DFT results

| crystal | symmetry | case | theory | result |
|---|---|---|---|---|
| TiRu2NbO8 | Cmmm | neutral O vacancy (next to 1 Nb, 1 Ru and 1 Ti), 24-atom cell | PBEsol | DOS within ~0.4 eV of EF 0.524 states/eV per atom; spin polarisation of the electronic states near the Fermi level -9.18 %; cell spin magnetic moment 4.028 μ_B; largest atomic spin magnetic moment 1.019 μ_B |
| WMo3S4Te4 | Pm, #6 | neutral vacancy on the molybdenum sublattice (V_Mo) (site 3 of 3), 24-atom cell | rev-vdW-DF2 | mean outward displacement of first-shell atoms from the defect site -0.063 Å; largest atomic shift in the host crystal 0.387 Å |
| Ge3Si3N8 | R3, #146 | carbon at the nitrogen position (C_N) (next to 3 Ge), 1 in 16 | PBE | cell spin magnetic moment 1 μ_B; largest atomic spin magnetic moment 0.415 μ_B |
| Li4ZnCd3P4 | P-43m | - | PBE | density 4.184 g/cm3; average nearest-neighbor distance ⟨dNN⟩ 2.580 Å; a-axis lattice constant 6.037 Å; average distance between Zn and its 4 nearest neighbours 2.510 Å; average distance between Cd and its 4 nearest neighbours 2.650 Å |